First-principles data

We ran Boltzmann equation in PET-OMat, on a structure that the potential relaxed and DFT didn't on Ca3Cr2Si3O12 (Ia-3d) (temperature: 600) and found that its mean frequency-normalised phonon linewidth at 600 K from MLIP-based Boltzmann transport is 2.37 %, its off-diagonal fraction κ_OD/κ_L at 600 K (phonon Boltzmann transport, MLFF) is 30.21 %, its four-phonon scattering fraction for heat-carrying phonons at 600 K (BTE, MLIP) is 4.9 % and its phonon mean free path at which the normalized cumulative κ_L reaches 0.5 (BTE with an MLFF, T = 600 K) is 24.6 nm.